First-principles data

We ran PBEsol on HSE06 geometries on the Zn_{Sn}–F_{O} complex in rutile tin dioxide (charge 0, spin 1/2, about Cs symmetry, nucleus: Sn with 6 O at 2.01 to 2.14 Å, 2.14 Å from the atom with the most spin) and found that its net unpaired spin inside the atomic Voronoi polyhedron is -0.005 electrons. We ran r2SCAN on HSE06 geometries on the B_{Si}–B_{Si} complex in hafnium silicate (space group I41/amd, #141) (charge -1, spin 1/2, about C1 symmetry, nucleus: Si with 4 O at 1.62 to 1.63 Å, 3.21 Å from the atom with the most spin) (remark: this charge is never the stable one) and found that its net unpaired spin inside the atomic Voronoi polyhedron is -0.001 electrons. We ran DD-PBE0 on HSE06 geometries on the H_{i} defect in ZB indium phosphide (charge 0, spin 1/2, about C3v symmetry, nucleus: P with 4 In at 2.55 to 2.58 Å, 2.58 Å from the atom with the most spin, mean of 3 alike) (remark: this charge is never the stable one) and found that its net unpaired spin inside the atomic Voronoi polyhedron is 0.068 electrons. We ran HSE06 on the Ti_{Hf}–La_{Hf} complex in HZO (space group Pc, #7) (polar orthorhombic phase, Hf and Zr in alternate (001) planes, charge 0, spin 1/2, about C1 symmetry, nucleus: Ti with 7 O at 1.86 to 2.40 Å, part of the defect, 2.16 Å from the atom with the most spin) (remark: a lower, rearranged state exists) and found that its net unpaired spin inside the atomic Voronoi polyhedron is -0.037 electrons, its integrated s spin density inside the atomic PAW sphere is -0.002 electrons, its local p-channel spin population (PAW-sphere projection) is -0.003 electrons and its integrated d spin density inside the atomic PAW sphere is -0.035 electrons. We ran r2SCAN on HSE06 geometries on Pt on Si's site next to Se on Si's site in diamond cubic Si (space group Fd-3m) (charge 0, spin 1, about C3v symmetry, nucleus: Si with 4 Si at 2.36 Å, 7.7 Å from the atom with the most spin, mean of 6 alike) (remark: the ground state is unsure; sensitive to the k-mesh) and found that its net unpaired spin inside the atomic Voronoi polyhedron is 0.014 electrons. When the O_{i}–Zr_{Y} complex in cubic yttrium oxide (space group Ia-3, #206) (charge 0, spin 1/2, on the Y site with 6 O at a mean 2.28 Å, about C1 symmetry, nucleus: Zr with 7 O at 2.12 to 2.25 Å, part of the defect, 2.12 Å from the atom with the most spin) is calculated with PBEsol on HSE06 geometries (remark: this charge is never the stable one), the net unpaired spin inside the atomic Voronoi polyhedron is -0.012 electrons. We ran HSE06 on the P_{N}–As_{N} complex in wurtzite gallium nitride (charge +1, spin 1/2, about C1 symmetry, nucleus: Ga with 2 N at 1.87 Å, 1 P at 2.23 Å and 1 As at 2.30 Å, 2.3 Å from the atom with the most spin) and found that its net unpaired spin inside the atomic Voronoi polyhedron is 0.057 electrons, its integrated s spin density inside the atomic PAW sphere is -0.002 electrons, its local p-channel spin population (PAW-sphere projection) is 0.038 electrons and its integrated d spin density inside the atomic PAW sphere is 0.014 electrons. When O on As's site next to Te on As's site in zinc-blende GaAs (space group F-43m) (charge +1, spin 1/2, about C1 symmetry, nucleus: Ga with 3 As at 2.46 Å, with the most spin) is calculated with HSE06 (remark: this charge is never the stable one), the net unpaired spin inside the atomic Voronoi polyhedron is 0.383 electrons, the integrated s spin density inside the atomic PAW sphere is 0.106 electrons, the local p-channel spin population (PAW-sphere projection) is 0.185 electrons and the integrated d spin density inside the atomic PAW sphere is -0.002 electrons. When the Si_{Zr}–Nb_{Zr} complex in monoclinic zirconia (charge 0, spin 1/2, about C1 symmetry, nucleus: Nb with 7 O at 2.00 to 2.51 Å, part of the defect and with the most spin) is calculated with r2SCAN on HSE06 geometries, the net unpaired spin inside the atomic Voronoi polyhedron is 0.711 electrons. We ran PBEsol on HSE06 geometries on the N_{Ge}–In_{Ge} complex in diamond-cubic germanium (at the measured lattice, charge -1, spin 1/2, about C3v symmetry, nucleus: Ge with 1 N at 2.06 Å and 3 Ge at 2.49 to 2.51 Å, with the most spin, mean of 3 alike) (remark: the cell is far too small for this state; sensitive to the k-mesh) and found that its net unpaired spin inside the atomic Voronoi polyhedron is 0.052 electrons. When Mg on Al's site next to Si on Al's site in α-Al2O3 (space group R-3c) (charge -1, spin 1/2, about C1 symmetry, nucleus: O with 1 Si at 1.73 Å and 3 Al at 1.89 to 2.09 Å, 1.73 Å from the atom with the most spin) is calculated with r2SCAN on HSE06 geometries (remark: this charge is never the stable one), the net unpaired spin inside the atomic Voronoi polyhedron is 0.046 electrons. When B on Si's site next to B on Si's site in Si2N2O (space group Cmc21) (charge -1, spin 1/2, about C1 symmetry, nucleus: Si with 1 O at 1.62 Å and 3 N at 1.71 to 1.79 Å, 1.79 Å from the atom with the most spin) is calculated with DD-PBE0 on HSE06 geometries, the net unpaired spin inside the atomic Voronoi polyhedron is 0.005 electrons. We ran r2SCAN on HSE06 geometries on the V_{C}–P_{Si} complex in beta-silicon carbide (3C polytype, charge +2, spin 1/2, about C3v symmetry, nucleus: P with 3 C at 1.82 Å, part of the defect and with the most spin) and found that its net unpaired spin inside the atomic Voronoi polyhedron is 0.335 electrons. When the Lu_{Hf}–Lu_{Hf} complex in m-hafnium oxide (charge -1, spin 1/2, about C1 symmetry, nucleus: Hf with 7 O at 2.05 to 2.21 Å, 2.1 Å from the atom with the most spin) is calculated with r2SCAN on HSE06 geometries (remark: this charge is never the stable one), the net unpaired spin inside the atomic Voronoi polyhedron is -0.015 electrons. We ran r2SCAN on HSE06 geometries on the V_{Si}–Sn_{Ge} complex in zinc blende SiGe (an ordered alloy, charge -1, spin 1/2, about Cs symmetry, nucleus: Si with 3 Ge at 2.39 to 2.45 Å and 1 Sn at 2.73 Å, 4.25 Å from the atom with the most spin) (remark: sensitive to the k-mesh) and found that its net unpaired spin inside the atomic Voronoi polyhedron is -0.028 electrons. We ran r2SCAN on HSE06 geometries on the N_{C}–Be_{C} complex in cubic diamond (carbon) (charge 0, spin 1/2, about Cs symmetry, nucleus: C with 4 C at 1.53 to 1.55 Å, 4.01 Å from the atom with the most spin, mean of 2 alike) and found that its net unpaired spin inside the atomic Voronoi polyhedron is 0.023 electrons. We ran HSE06 on the Ti_{Si}–C_{Si} complex in beta-silicon nitride (charge -1, spin 1/2, about Cs symmetry, nucleus: Si with 4 N at 1.67 to 1.75 Å, 3.01 Å from the atom with the most spin, mean of 2 alike) and found that its net unpaired spin inside the atomic Voronoi polyhedron is 0.005 electrons, its integrated s spin density inside the atomic PAW sphere is 0.002 electrons and its local p-channel spin population (PAW-sphere projection) is 0.003 electrons. When the C_{N}–Be_{B} complex in h-boron nitride (at the measured lattice, charge +1, spin 1/2, about Cs symmetry, nucleus: C with 2 B at 1.53 Å and 1 Be at 1.75 Å, part of the defect, 2.59 Å from the atom with the most spin) is calculated with r2SCAN on HSE06 geometries, the net unpaired spin inside the atomic Voronoi polyhedron is -0.110 electrons. When the Fe_{Ga}–Ca_{Ga} complex in β-gallium oxide (charge +1, spin 3/2, on the Ga site with 6 O at a mean 2.00 Å and the Ga site with 6 O at a mean 2.00 Å, about C1 symmetry, nucleus: Fe with 6 O at 1.74 to 1.96 Å, part of the defect and with the most spin) is calculated with HSE06 (remark: the ground state is unsure), the net unpaired spin inside the atomic Voronoi polyhedron is 2.811 electrons, the integrated s spin density inside the atomic PAW sphere is 0.015 electrons, the local p-channel spin population (PAW-sphere projection) is 0.028 electrons and the integrated d spin density inside the atomic PAW sphere is 2.748 electrons. When the V_{Ga}–Si_{Ga} complex in zinc blende gallium phosphide (space group F-43m, #216) (charge -1, spin 1/2, about C1 symmetry, nucleus: Ga with 4 P at 2.35 to 2.38 Å, 2.35 Å from the atom with the most spin) is calculated with HSE06, the net unpaired spin inside the atomic Voronoi polyhedron is 0.009 electrons, the integrated s spin density inside the atomic PAW sphere is -0.003 electrons, the local p-channel spin population (PAW-sphere projection) is -0.002 electrons and the integrated d spin density inside the atomic PAW sphere is 0.010 electrons. We ran PBEsol on HSE06 geometries on the Cu_{i}–Zr_{Si} complex in α-quartz silica (charge 0, spin 1/2, about C1 symmetry, nucleus: Si with 4 O at 1.59 to 1.62 Å, 4.74 Å from the atom with the most spin) (remark: this charge is never the stable one) and found that its net unpaired spin inside the atomic Voronoi polyhedron is 0.002 electrons.